Compound & Symmetry & Case & Functional & Remark & Result & measured \\
\hline
Pb$_{7}$SSe$_{5}$Te & Cm & neutral V$_\text{Se}$ center (site 2 of 5), 42-atom supercell, referenced to the pure elements & r2SCAN & - & formation energy E$_{f}$ 2.6 eV & - \\
Ti$_{4}$AuIn$_{3}$ & P4/mmm & (110) surface plane, 4.2 Å slab & r2SCAN & - & ⟨d$_{NN}$⟩ 2.825 Å; distance between the top and bottom atomic planes of the slab 2.394 Å; min. internuclear distance 2.684 Å & - \\
ordered Ge$_{1.5}$Si$_{1.5}$C$_{2}$ & Imm2 & Ga$_\text{Ge}$ center (site 1 of 3), 1/15 substitution & r2SCAN & - & a 3.248 Å; lattice parameter b 3.299 Å; c-axis length 23.97 Å; mean dopant–neighbour distance over the 4 closest atoms 2.034 Å; relative change in volume per atom -0.088 % & - \\
PtNi$_{5}$GeSi$_{5}$ & Pm & neutral V$_\text{Ni}$ center (site 3 of 5), 24-atom simulation cell & HSE12s & - & electronic density of states near the Fermi level (within about 0.4 eV) 0.223 states/eV per atom & - \\
SrMg$_{2}$Ag$_{9}$ & C2/m & In$_\text{Ag}$ center (site 1 of 3), 1/27 substitution & HSE06 & - & electronic density of states near the Fermi level (within about 0.4 eV) 0.305 states/eV per atom & - \\
Fe4Pd5 & I4/mmm & (100) surface, 8.0 Å film & PET-OMat-S (machine-learned potential) & - & surface energy per unit area 1.7 J m-2 & - \\
Ti$_{2}$Ni$_{3}$Cu & P$\bar{3}$m1 & (11$\bar{2}$0) surface plane, 4.1 Å slab & r2SCAN & - & electronic density of states near the Fermi level (within about 0.2 eV) 0.897 states/eV per atom & - \\
BaCaAs2 & P-6m2 & (11-20) surface, 9.4 Å film & r2SCAN & doubtful: the k-mesh, or the interpolation on it, may be too coarse & min. internuclear distance 2.543 Å & - \\
YTi2Co3 & P4/mmm & (110) surface, 6.3 Å film & PBEsol & - & surface energy per unit area 1.7 J m-2 & - \\
Pd$_{5}$Bi$_{2}$ & P$\bar{1}$ & - & r2SCAN+D3(BJ)-ATM & - & electronic density of states near the Fermi level (within about 0.4 eV) 0.464 states/eV per atom & - \\
ZrOTe & P4/nmm & - & HSE06+D3(BJ) & - & calculated largest eigenvalue gap in the neighborhood of the Fermi level 1.332 eV; calculated ε(lowest unoccupied) − ε(highest occupied) 1.332 eV & - \\
V2O3 & C2/m & - & HSE06 & doubtful: it includes the strain energy of another functional's geometry & ΔE$_{f}$ -2.3 eV/atom & V2O3 (R-3c): formation enthalpy = -296 kcal/mol (298 K) \\